Simulation summary

r2SCAN predicts that Sc₂W₃Os [R3̄m] has a volume per atom of 17.9 Å3/atom.
In the lab, PbSe (rocksalt, Fm-3m) shows a smallest direct gap of 0.29 eV (300 K, direct). HSE06 gives PbSe [R-3] a calculated minimum direct energy gap of 1.75 eV.